Computed values

Formula & System & Method & Remark & Defect formation energy, q = +2 [eV] \\
\hline
O vacancy in a-InGaZnO$_{4}$ & O coordination 1 Ga + 2 Zn, mean of 5 sites, Fermi level at E$_{C}$, versus ½O$_{2}$ & hybrid DFT (HSE06) & a learned potential made the glass; not checked against measurements & 3.33 \\